| crystal | space group | system | theory | remark | result |
|---|---|---|---|---|---|
| Cl substituting for Si at the metastable form of the coincidence interface of C54 TiSi2(001) with N-terminated TiN(111) | - | one solute atom per 1.38 nm², matched at 7:19 surface cells, rotated by 4.2°, TiN strained by -3.1% and -3.6%, with a the shortest axis and c the longest | DFT (PBEsol) | not checked against measurements; an idealized interface, with no sites tried inside the TiN; the clean interface may be only metastable | solute binding energy at the most stable site relative to a substitutional site in bulk TiSi2, negative if bound -1.29 eV |
| a-InZnO (In:Zn = 1:1) | - | Zn atom (bonded to 4 O; 2.74 Å from the defect) at interstitial H (charge -1; as a hydroxyl; nearest metals Zn at 2.3 Å, In at 2.5 Å, Zn at 2.5 Å, Zn at 2.7 Å and In at 3.0 Å) | r2SCAN meta-GGA | such values missed their lab check; a learned potential made the glass; it may ionize in a larger cell; metals trap two of the electrons, and in HSE06 such forms are almost never as stable as charge +1; includes a lasting rearrangement of the glass | ⁶⁷Zn quadrupolar coupling constant C_Q 28.6 MHz; electric field gradient asymmetry parameter 0.77 |
| reaction Hf(MeCp)2(NH)* → Hf(MeCp)(NH)* + (MeCp)* on Hf/N-terminated HfN(100) | - | - | harmonic transition-state theory on r2SCAN+rVV10//rev-vdW-DF2 | the same calculation in rev-vdW-DF2 missed its lab check on barriers | log10 kb (s⁻¹ per site, unit coverages) at 300 °C 8.3 |
| ordered Hf0.5Zr0.5O2 | Pc, no. 7 | native oxygen interstitial, net spin 0 μB at charge 0 and 1 μB at charge -1 | HSE06 hybrid DFT | a lower electronic state was found; one charge is never the lowest (negative U); from an extrapolated curve; such barriers missed their lab check, and real ones can be far lower | ΔEb for electron capture, q = 0 (classical, from potential energy curves along the configuration coordinate) 0.11 eV; Marcus-theory energy barrier to electron capture, initial charge 0 0.03 eV |